(010) monoclinic WO3 surface in P21/c, No. 14, top layer a half layer of O, then a half layer of O and W2O3 / DFT (r2SCAN) / avg. surface energy γ_s: 0.93 J m-2 / filled surface-state level above E_v: 0.22 eV / mean surface stress (f_xx + f_yy)/2 (tension positive): 1.4 N/m
tetragonal MgCdTe2 in P-4m2, No. 115, tellurium-on-cadmium antisite / r2SCAN+rVV10 with HSE06 band edges (remark: further charges may be stable) / charge-state transition level (+2/+1) referenced to the VBM: 0.27 eV / charge-state transition level (+2/+1) under the CBM: 2.10 eV / charge-state transition level (+1/0) referenced to the VBM: 0.68 eV / charge-state transition level (+1/0) under the CBM: 1.68 eV / charge-state transition level (0/−2) referenced to the VBM: 1.66 eV / charge-state transition level (0/−2) under the CBM: 0.71 eV
orthorhombic MgMoTeO6 in P21212, No. 18, chromium at the magnesium position / r2SCAN+rVV10 with HSE06 band edges (remark: further charges may be stable) / unpaired electron count at charge +3: 1 / unpaired electron count at charge +1: 3 / unpaired electron count at charge 0: 4
B19 VPt, single Pt ↔ V site swap, charge: 0 / DFT (r2SCAN) / close anti-site pair energy: 2.01 eV
triclinic TiCl3 in P-1, No. 2 / hybrid DFT (HSE06) / calculated E_g (1L): 2.70 eV
(103) tetragonal CaY2Cu3 surface in P4/mmm, No. 123, top layer Cu, then CaY2Cu / DFT (r2SCAN) / E_surf: 1.02 J m-2
(112) tetragonal ZrIn3 surface in I4/mmm, No. 139, top layer ZrIn3, then ZrIn3 / DFT (r2SCAN) / E_surf: 1.03 J m-2
Ag2CuAsO4 in P1, F on O's site, site 1a at 0.09 0.26 0.26 / hybrid DFT (HSE06) / charge-state transition level (+1/0) referenced to the VBM: 0.90 eV / charge-state transition level (+1/0) under the CBM: 0.20 eV / charge-state transition level (0/−1) referenced to the VBM: 0.94 eV / charge-state transition level (0/−1) under the CBM: 0.16 eV
Ag2FeGeSe4 in Pmn21, (010) surface, ending in Ag2Se2 over FeGeSe / DFT (r2SCAN) / E_surf: 0.18 J m-2
(102) tetragonal Zn4O3S surface in I-42m, No. 121, top layer Zn, then Zn2O3S / DFT (r2SCAN) / Δz of surface Zn (positive away from the slab center): -0.35 Å
(112) tetragonal KPdPS4 surface in P42/mnm, No. 136, top layer a half layer of P, then S / r2SCAN+rVV10 / filled surface-state level above E_v: 0.94 eV / E_CBM − E_SS (lowest unoccupied surface state): 0.12 eV / azimuthally averaged tensile surface stress: 0.0 N/m
(010) monoclinic Ba2P7Br surface in P21/m, No. 11, top layer a half layer of P, then P, Ba2P3Br, P, 2 P and P / r2SCAN+rVV10 / Δz of surface P (positive away from the slab center): 0.11 Å
Ge, substitutional fluorine / r2SCAN with HSE06 band edges (remark: further charges may be stable) / unpaired electron count at charge +1: 0.00 / unpaired electron count at charge -1: 0.00 / unpaired electron count at charge -2: 1 / unpaired electron count at charge -3: 0.00
tetragonal Sr4SbAsO in I4mm, No. 107, holmium at the strontium position, 4b lattice site, (x, y, z) = (0, 0.5, 0.16), growth limit where this defect forms most easily / r2SCAN+rVV10 with HSE06 band edges / ΔH_f (E_F = E_VBM + E_g/2): 0.05 eV
monoclinic ZrO2, defect pair of silicon at the zirconium position and strontium at the zirconium position / hybrid DFT (HSE06) (remark: the host may rearrange around Si_Zr–Sr_Zr(0); the host may rearrange around Sr_Zr(0)) / pair binding energy (> 0 is attractive) for Si(Zr)⁰ + Sr(Zr)⁰ ⇌ (Si(Zr)–Sr(Zr))⁰: 1.49 eV
Ag2Al2Se3S in C2, (20-1) surface, ending in Ag over S, from the bulk band edges / hybrid DFT (HSE06) / IP: 6.27 eV
orthorhombic HfO2 in Pca21, No. 29, defect pair of silicon at the hafnium position and a missing hafnium atom / DFT (r2SCAN) (remark: the host may rearrange around Si_Hf–v_Hf(0)) / metastable charge-state transition level (0/−1) referenced to the VBM: 0.88 eV
rhombohedral TlCaSeBr in R3m, No. 160 / r2SCAN+rVV10 / Ca–Se nearest-neighbor distance: 2.90 Å / Ca–Br nearest-neighbor distance: 2.96 Å / Tl–Se nearest-neighbor distance: 3.09 Å
(010) brownmillerite-type Ca2MnGaO5 surface in Ima2, No. 46, top layer a half layer of O, then O / DFT (r2SCAN) / azimuthally averaged tensile surface stress: 0.7 N/m
C in Fd-3m, In on C's site / hybrid DFT (HSE06) / charge-state transition level (+1/0) referenced to the VBM: 0.76 eV / charge-state transition level (+1/0) under the CBM: 4.54 eV / charge-state transition level (0/−1) referenced to the VBM: 1.62 eV / charge-state transition level (0/−1) under the CBM: 3.68 eV
(011) orthorhombic Ba4Zn3Al surface in Pmm2, No. 25, top layer a half layer of Ba, then 2 Ba and ZnAl / DFT (r2SCAN) / electron work function: 2.47 eV
antiperovskite Sr3SnO in Pm-3m, No. 221, nitrogen at the tin position, under the most favorable growth conditions for the defect / r2SCAN+rVV10 with HSE06 band edges / formation energy (charge +1, Fermi level at VBM): 2.90 eV / formation energy (charge 0, Fermi level at VBM): 3.02 eV / formation energy (charge -1, Fermi level at VBM): 3.76 eV
(11-20) wurtzite BP surface, top layer BP, then BP, from the bulk band edges / hybrid DFT (HSE06) / electron affinity χ: 3.57 eV
BaGe4O9 in P321, As on Ge's site, site 6g at 0.15 0.66 0.59 / r2SCAN with HSE06 band edges (remark: The perfect crystal gains by a distortion that a defect or a carrier set off in another calculation, so it is probably unstable at 0 K, and these numbers are for the undistorted form) / charge-state transition level (+1/−1) referenced to the VBM: 3.70 eV / charge-state transition level (+1/−1) under the CBM: 1.50 eV
monoclinic CuAuSe4 in P21/m, No. 11, antimony at the selenium position, 4f site at (0.1, 0.5, 0.31) / r2SCAN with HSE06 band edges / unpaired electron count at charge 0: 1 / unpaired electron count at charge -1: 0.00
cubic Mg6SnO8 in Fm-3m, No. 225, aluminum at the magnesium position, under the most favorable growth conditions for the defect / r2SCAN with HSE06 band edges (remark: further charges may be stable; The perfect crystal gains by a distortion that a defect or a carrier set off in another calculation, so it is probably unstable at 0 K, and these numbers are for the undistorted form) / ΔH_f (E_F = E_VBM + E_g/2): 0.54 eV
(110) tetragonal CuInSiTe4 surface in I-4, No. 82, top layer Te, then Si, from the bulk band edges / hybrid DFT (HSE06) / electron affinity χ: 3.83 eV
(010) monoclinic Y2NiAlO6 surface in P21/c, No. 14, top layer O, then O and Y, from the bulk band edges / r2SCAN+U / IP: 6.36 eV
(102) tetragonal SrCuTeF surface in P4/nmm, No. 129, top layer CuF, then Te, from the bulk band edges / hybrid DFT (HSE06) / electron affinity χ: 1.73 eV
triclinic NaLiB2N2H10 in P-1, No. 2, missing nitrogen atom, 2i site at (0.11, 0.76, 0.14) / r2SCAN with HSE06 band edges / charge-state transition level (+1/−1) referenced to the VBM: 3.49 eV / charge-state transition level (+1/−1) under the CBM: 2.07 eV
cubic Zn4P6N12S in I-43m, No. 217, sulfur-on-nitrogen antisite, μ_i fixed by the host's decomposition phases / r2SCAN with HSE06 band edges / ΔH_f (E_F = E_VBM + E_g/2): 3.02 eV
LaRhSi3 in I4mm, (001) surface, ending in Rh over 2 Si / DFT (r2SCAN) / electron work function: 4.52 eV